According to PBE0-D3(BJ)//ωB97X-D3(BJ), the gas-phase ion-pair formation e⁻ + ZnMe(OAc) → Zn(OAc)⁺ + CH3⁻ + e⁻ (remark: not checked against measurements) has a thermochemical threshold energy at 0 K of 11.11 eV.
According to RPBE ΔSCF on r2SCAN+rVV10 geometries, a surface Mo atom (bonded to 10 Mo, and to C of the adsorbate; level with the adsorbate-free surface's top heavy atom; one of 2 alike) beside intact adsorbed thiophene on uncovered (110) face of molybdenum (areal coverage of 0.89 per square nanometer) (remark: its lab check passed, but had no case like this; at best metastable, as a reacted form is lower) has a core-level Mo 3d5/2 binding energy (from the Fermi level, calibrated to one measured line) of 227.72 eV and a core-level Mo 3d5/2 binding-energy shift (relative to the substrate's own line) of -0.17 eV.